compound, system, functional, result
zircon-type HfSiO4, "point defect Fe_Hf, -1 charge state, electron spin 5/2, approximately tetragonal (D2d) center", r2SCAN on HSE06 geometries, sum of Fe atomic spin populations 4.25 electrons; sum of Hf atomic spin populations 0.01 electrons; sum of O atomic spin populations 0.71 electrons; sum of Si atomic spin populations 0.03 electrons
β-Ga2O3, "Fe_Ga-Si_Ga complex, q = +1, S = 5/2, at the Ga site with 4 O neighbors (avg. 1.84 Å) and the Ga site with 6 O neighbors (avg. 2.00 Å), approximately Cs symmetry", PBEsol on HSE06 geometries, sum of Fe atomic spin populations 4.06 electrons; sum of Ga atomic spin populations 0.06 electrons; sum of O atomic spin populations 0.87 electrons; sum of Si atomic spin populations 0.01 electrons
hexagonal GaN, "Fe_Ga-S_N complex, S = 5/2 center, net charge +1, symmetry ~C3v", r2SCAN on HSE06 geometries, sum of Fe atomic spin populations 3.92 electrons; sum of Ga atomic spin populations 0.13 electrons; sum of N atomic spin populations 0.81 electrons; sum of S atomic spin populations 0.14 electrons
B1 MgO, "point defect Fe_Mg, charge state 0, spin S = 2, roughly C2h local symmetry", PBEsol on HSE06 geometries, sum of Fe atomic spin populations 3.53 electrons; sum of Mg atomic spin populations 0.03 electrons; sum of O atomic spin populations 0.44 electrons